Calculated properties

## YZn<sub>3</sub>Ga in I4mm, non-spin-polarized
r2SCAN+rVV10 results
theoretical density: 6.71 g/cm^3
cohesive energy of the solid: 2.95 eV atom⁻¹
N(E<sub>F</sub>): 0.325 per eV per atom

## InSbSe<sub>3</sub> in R3m, non-spin-polarized
r2SCAN+rVV10 results
theoretical density: 5.51 g/cm^3
cohesive energy of the solid: 3.14 eV atom⁻¹
measured: InSbSe3 (α, orthorhombic): density = 6.16 g/cm³